Computed values

DFT-PBEsol gives TaMoSi (Ima2, No. 46) a density of states within about 0.2 eV of the Fermi level of 0.782 states/eV per atom, a shear modulus (Hill average) of 118.3 GPa, a Young's modulus (Hill average) of 304.8 GPa, a Poisson's ratio (Hill average) of 0.288, a longitudinal speed of sound in a polycrystal of 5.953 km/s and a transverse speed of sound in a polycrystal of 3.246 km/s.
BLYP predicts that the (001) face of Mn₂Pd₃ (I4/mmm, No. 139) (15.5 Å film) (remark: not the ground state) has a density of states within about 0.2 eV of the Fermi level of 0.482 states/eV per atom, a spin polarisation near the Fermi level of -37.66 % and a largest spin moment on one atom of 3.872 μB.